Calculated properties

DFT (PBEsol) gives Pb4Te3S (space group Pm-3m) (remark: doubtful: the cell and its end members may not have kept one structure) a ΔE_mix vs. Fm-3m PbS and Fm-3m PbTe of 61.42 meV per atom.